| Crystal | Space group | System | Method | Remark | Result | expt. |
|---|---|---|---|---|---|---|
| CdBi₂ | I4₁22, no. 98 | - | GGA-PBE | doubtful | mean density of states in a window of roughly ±0.2 eV centred on E_F 0.140 states/eV per atom | - |
| Pb₂NbZrO₆ | P4/mmm, no. 123 | +2% biaxial strain in the (001) plane | GGA-PBE | - | mean density of states in a window of roughly ±0.2 eV centred on E_F 0.375 states/eV per atom; E(ε) − E(0) 10.40 meV atom⁻¹; mean in-plane stress (negative in compression) 5.512 GPa | - |
| Ni₃Ag₃Sn₂ | P4mm, no. 99 | +1.5% shear strain between [110] and [001] | vdW-DF-cx | - | mean density of states in a window of roughly ±0.2 eV centred on E_F 0.613 states/eV per atom; E(ε) − E(0) 0.558 meV atom⁻¹; shear component of the stress tensor 0.761 GPa | - |
| PbSi₃C₂Ge₂ | P3m1, no. 156 | at 12 GPa | GFN1-xTB (tight binding) | - | mean density of states in a window of roughly ±0.2 eV centred on E_F 0.200 states/eV per atom | - |
| B2 VRu | Pm3̄m, no. 221 | +2% biaxial strain in the (001) plane, other dimensions held | r²SCAN | - | mean density of states in a window of roughly ±0.2 eV centred on E_F 1.624 states/eV per atom; average v_F 2.954 10⁵ m/s; E(ε) − E(0) 18.53 meV atom⁻¹; mean in-plane stress (negative in compression) 10.59 GPa | - |
| Ta2TiN3 | P-6m2 | at 4 GPa | GGA-PBE | doubtful: the average over energy may be far from the value at the Fermi level itself, and can even change the other way | mean density of states in a window of roughly ±0.2 eV centred on E_F 0.412 states/eV per atom | - |
| Li₂PtC₂ | P3̄m1, no. 164 | -0.5% uniaxial strain along [11-20] | RPBE | - | mean density of states in a window of roughly ±0.2 eV centred on E_F 0.017 states/eV per atom | - |
| ErPtBi | F-43m | - | revPBE | - | mean density of states in a window of roughly ±0.2 eV centred on E_F 5.903 states/eV per atom; average v_F 0.399 10⁵ m/s; electron spin polarization in an energy window around E_F -94.06 %; maximum local spin moment 2.544 μ_B | - |
| PtAu | Pm3̄m, no. 221 | - | r²SCAN | - | mean density of states in a window of roughly ±0.2 eV centred on E_F 0.681 states/eV per atom; average v_F 5.043 10⁵ m/s; Hill shear modulus 27.95 GPa; aggregate Young's modulus Y (VRH) 80.12 GPa; ΔE relative to the CuPt-type structure 94.48 meV atom⁻¹; VRH Poisson's ratio 0.433 | - |
| NiFe | R3̄m, no. 166 | - | GGA-PBE | - | mean density of states in a window of roughly ±0.2 eV centred on E_F 0.891 states/eV per atom; average v_F 3.542 10⁵ m/s; electron spin polarization in an energy window around E_F -48.49 %; maximum local spin moment 2.455 μ_B | Fe0.5Ni0.5 (alloy, Fm-3m): ordered moment = 2.54 μB (single crystal, for Fe, 300 K, disordered, neutron scattering) |
| PtCu₃Sn₄ | P2/m, no. 10 | - | DFT-LDA | - | mean density of states in a window of roughly ±0.2 eV centred on E_F 0.324 states/eV per atom | - |
| NbW₃C₄ | Imm2, no. 44 | - | GGA-PBEsol | - | mean density of states in a window of roughly ±0.2 eV centred on E_F 0.392 states/eV per atom | - |
| SrFeOTe | Cmcm, no. 63 | - | GGA-PBEsol | - | mean density of states in a window of roughly ±0.2 eV centred on E_F 0.639 states/eV per atom; electron spin polarization in an energy window around E_F -56.92 %; maximum local spin moment 2.418 μ_B | - |
| Pt3Cd3SnSb | Pm | -1% biaxial strain in the (100) plane | GGA-PBE | doubtful | mean density of states in a window of roughly ±0.2 eV centred on E_F 0.280 states/eV per atom | - |
| GeTe (germanium monotelluride) | Fm3̄m, no. 225 | on the lattice of MnTe | GGA-PBEsol | doubtful | mean density of states in a window of roughly ±0.2 eV centred on E_F 0.170 states/eV per atom | - |
| Ag₃Ni | Pm3̄m, no. 221 | - | DFT-LDA | doubtful | mean density of states in a window of roughly ±0.2 eV centred on E_F 0.480 states/eV per atom | - |